DFT results

| Crystal | Case | Theory | Remark | Result |
|---|---|---|---|---|
| rhombohedral YOF | Si at the F position | r²SCAN | this charge state isn't settled | μ_Si in the PAW sphere at defect charge state q = 0 0.26 μB; μ_Si in the PAW sphere at defect charge state q = -2 0.25 μB; μ_Si in the PAW sphere at defect charge state q = -4 -0.01 μB |
| wurtzite BeO | Si interstitial defect | r²SCAN | the spin is unsure; a lower state may be missing | μ_Si in the PAW sphere at defect charge state q = -1 0.26 μB |